[r²SCAN+rVV10] lead monoxide (P213, no. 198): rigidity modulus = 20.1 GPa, Young modulus = 51.2 GPa
[r²SCAN+rVV10] CaSnSiS4 (Pnma, no. 62): total magnetic moment per atom = 0.00 Bohr magnetons per atom